| Crystal | Symmetry | Functional | Quadrupole coupling size (Ga) [MHz] | Highest NQR line (Ga) [MHz] |
|---|---|---|---|---|
| Ga1 La2 Mg1 Se5 | Cmc2_1 | r²SCAN+rVV10 | 21.8 | 11.2 |